First-principles data

According to r²SCAN, an excess Bi atom in non-crystalline La2O3 (charge 0, mean over cells' lowest sites) (remark: this method missed its lab check; a learned potential made the glass) has a distance from Bi to its nearest atom of 2.38 Å.

At the GGA-PBEsol level, Bi on Cu's site at the 1/2⟨110⟩ 60° dislocation in Cu [Fm-3m] (Burgers vector 1/2⟨110⟩, line along ⟨110⟩, glide plane (111), one defect per 7.6 Å of line) shows a distance from Bi to its nearest atom (in the bulk) of 2.61 Å and a Löwdin charge of Bi (in the bulk) of -0.75 e.